reaction Mn(CO)₂⁺(g) → Mn(CO)(g) + CO⁺(g); ωB97M-V//ωB97X-D3(BJ) (remark: not checked against measurements; unsure, as CCSD(T) disagrees; a ligand is only loosely held, with no true bond); dissociation energy D_0 8.07 eV
reaction FeF(CO)₄⁺(g) → FeF(CO)₃(g) + CO⁺(g); ωB97M-V//ωB97X-D3(BJ) (remark: not checked against measurements; far from the other functionals; a ground state's spin is unsure); dissociation energy D_0 7.34 eV